Computed values

zinc-blende gallium monoarsenide (F-43m), gallium-on-arsenic antisite, charge -1, spin 1/2, about C3v symmetry, nucleus: As with 4 Ga at 2.44 to 2.48 Å, 3.95 Å from the atom with the most spin, mean of 3 alike by PBEsol on HSE06 geometries (remark: the isotropic part lacks core polarization; in a test radical the isotropic part was over 25% off the all-electron value) -> isotropic ⁷⁵As hyperfine coupling a 31.0 MHz, axial ⁷⁵As hyperfine coupling b (A∥ = a + 2b) 13.3 MHz